Simulation summary

With r²SCAN, we obtain for an O atom (bonded to 2 In and 2 Zn; 3.58 Å from the defect) at an O vacancy (charge +2; the missing O was bonded to 1 In and 3 Zn; nearest metals Zn at 1.8 Å, In at 2.5 Å, Zn at 2.5 Å, Zn at 2.6 Å and In at 3.3 Å) in amorphous oxide of In and Zn in the atomic ratio 1:2 (remark: such values missed their lab check; a learned potential made the glass; includes a lasting rearrangement of the glass) a ¹⁷O C_Q of 2.93 MHz and an asymmetry parameter of the nuclear quadrupole interaction of 0.41.